Computed values

- Mg2CoIr5B2 in P4/mbm, (001) facet, outermost layer a half layer of Mg2CoB2, subsurface 5 Ir: r²SCAN workfunction 4.03 eV
- Sr8Cu3In4N5 in Immm, (010) facet, outermost layer Sr4InN2, subsurface Cu3In2N: r²SCAN workfunction 2.42 eV
- cubic perovskite SrCoO3 in Pm-3m, (210) facet, outermost layer a half layer of SrO, subsurface CoO2: r²SCAN workfunction 5.02 eV
- Y7Pd2Se2 in Imm2, (100) facet, outermost layer Y7Pd2Se2, subsurface Y7Pd2Se2: r²SCAN workfunction 3.02 eV
- IrSb in P63/mmc, (10-10) surface, ending in Sb over 2 Ir: r²SCAN workfunction 4.82 eV
- Sc5In2Te2 in Cmce, (110) facet, outermost layer a half layer of Sc, subsurface Sc and In: r²SCAN workfunction 3.36 eV
- Zr3Pd4 in R-3, (11-20) facet, outermost layer a half layer of Pd, subsurface Zr: r²SCAN workfunction 3.95 eV
- Y3Ge7 in Cmmm, (010) facet, outermost layer 2 Ge, subsurface YGe: r²SCAN workfunction 4.65 eV
- Nb3As in P42/n, (001) surface, ending in Nb (out of NbAs) over As (out of NbAs) and 2 Nb: r²SCAN workfunction 4.05 eV
- Fe14CoAl in Cmmm, (110) facet, outermost layer 4 Fe, subsurface Fe3Co: r²SCAN workfunction 3.99 eV
- Hf2MnCo in P4/mmm, (100) facet, outermost layer MnCo, subsurface 2 Hf: r²SCAN workfunction 3.89 eV
- SrNi3Ge2 in P63/mmc, (10-10) facet, outermost layer SrNi, subsurface NiGe: r²SCAN workfunction 2.75 eV
- BaCu2Si in R-3m, (10-11) facet, outermost layer Si, subsurface Cu: r²SCAN workfunction 3.74 eV
- WRu3 in Pmm2, (011) facet, outermost layer a half layer of Ru, subsurface W: r²SCAN workfunction 4.48 eV
- Sc2FeRh5B2 in P4/mbm, (210) facet, outermost layer Sc, subsurface 2 Rh (out of FeRh3) and Sc: r²SCAN workfunction 4.23 eV
- Ba5Mg2 in Ibam, (110) surface, ending in Ba over Mg: r²SCAN workfunction 2.34 eV
- La6Mg23Sb in Fm-3m, (110) surface, ending in La2Mg11Sb over 2 Mg: r²SCAN workfunction 3.58 eV
- Y2Mg17 in R-3m, (10-11) facet, outermost layer 2 Mg, subsurface Y, 2 Mg, Mg and Mg: r²SCAN workfunction 3.61 eV
- Sc3Rh4Cu in R-3m, (0001) facet, outermost layer Rh, subsurface Sc: r²SCAN workfunction 4.11 eV
- δ-Ti3Hg in Pm-3m, (110) surface, ending in half a plane of TiHg over 2 Ti: r²SCAN workfunction 3.91 eV
- Li3Au in Fm-3m, (100) facet, outermost layer 2 Li, subsurface LiAu: r²SCAN workfunction 3.04 eV
- La3Ta2N6 in I4/mmm, (001) facet, outermost layer N, subsurface La: r²SCAN workfunction 1.76 eV
- AgCr2Te4 in Fd-3m, (110) facet, outermost layer a half layer of Te, subsurface AgCrTe2: r²SCAN+rVV10 workfunction 5.18 eV
- YIrO4 in P21/c, (10-1) facet, outermost layer a half layer of O, subsurface a half layer of O and O: r²SCAN workfunction 5.53 eV
- LuCuSi in P63/mmc, (10-10) facet, outermost layer 2 Lu, subsurface CuSi: r²SCAN workfunction 2.78 eV
- BaSn3 in P63/mmc, (0001) facet, outermost layer BaSn3, subsurface BaSn3: r²SCAN workfunction 3.51 eV
- 4H-Ag, (10-11) facet, outermost layer Ag, subsurface Ag and Ag: r²SCAN workfunction 4.29 eV [expt.: Ag (phase not stated): work function 4.1 eV (adjusted value, contact potential)]
- CrNiP in Pnma, (100) facet, outermost layer Cr, subsurface Ni: r²SCAN workfunction 3.97 eV
- CaAu5Zn in I-4m2, (101) facet, outermost layer Ca, subsurface Au: r²SCAN workfunction 2.81 eV
- La2RhAl3 in P63/mmc, (10-11) facet, outermost layer La, subsurface La and 2 Al: r²SCAN workfunction 2.12 eV
- L12 ScGa3 in Pm-3m, (110) facet, outermost layer a half layer of Ga, subsurface ScGa: r²SCAN workfunction 4.14 eV
- CaZnSi in P63/mmc, (0001) facet, outermost layer ZnSi, subsurface Ca: r²SCAN workfunction 5.18 eV